r²SCAN predicts that Mg3IrZn2 (P2/m, monoclinic) has an average QTAIM atomic volume of Mg of 5.6 Å^3, an average QTAIM atomic volume of Ir of 31.3 Å^3 and an average QTAIM atomic volume of Zn of 24.1 Å^3.

r²SCAN predicts that LaCu2Zn9 (I41/amd) has an average QTAIM atomic volume of La of 22.1 Å^3, an average QTAIM atomic volume of Cu of 14.0 Å^3 and an average QTAIM atomic volume of Zn of 14.8 Å^3.